Calculations on the Pm-3m PrMg (100)/R-3 La4Ti3O12 (10-14) interface, fit 2 with r2SCAN+rVV10 with HSE06 band edges (remark: this method failed a lab check: a barrier's change between two metals on one substrate; 4f levels left out) yield a Schottky barrier height for electrons of 0.619 eV and a Schottky barrier height for holes of 3.88 eV.

With r2SCAN+rVV10, we obtain for Pnma MoGe2 (001) deposited on Cmcm NbB (010), fit 2 a separation work of 4.60 J m⁻², a shortest interatomic distance across the interface of 2.44 Å and a contact potential difference Φ(film) − Φ(substrate) of 0.156 eV.

Calculations on P63/mmc BN (0001) on Cmc21 Al4CO4 (110) with r2SCAN+rVV10 with HSE06 band edges yield a ΔEv (film relative to the substrate) of 0.602 eV and a ΔEc (film relative to the substrate) of 0.910 eV.

Calculations on Pnma CaSnO3 (100) deposited on P42/mnm NiF2 (100) with r2SCAN+rVV10 yield a separation work of 1.89 J m⁻², a shortest interatomic distance across the interface of 1.91 Å and an interfacial dipole of -1.29 eV.

Calculations on 1L-WTeS/1L-GeS with r2SCAN+rVV10 yield an interface binding energy of 18.6 meV/Å², an interlayer spacing of 3.23 Å and an interfacial dipole of 0.0347 eV.

With r2SCAN+rVV10, we obtain for P63/mmc C (0001) deposited on Pnma Zr3N4 (100) (remark: this method failed a lab check: work of separation) a separation work of 0.439 J m⁻².

Calculations on CaBe2Ge2-type Ir2YSi2 with r2SCAN yield a modulus of rigidity of 71 GPa and a Young modulus of 190 GPa.

With r2SCAN+rVV10 with HSE06 band edges, we obtain for the Im-3m Ta (110)/P21/c Ca3WO6 (10-1) interface (remark: this method failed a lab check: a barrier's change between two metals on one substrate) a Schottky barrier height for electrons of 0.366 eV and a Schottky barrier height for holes of 4.25 eV.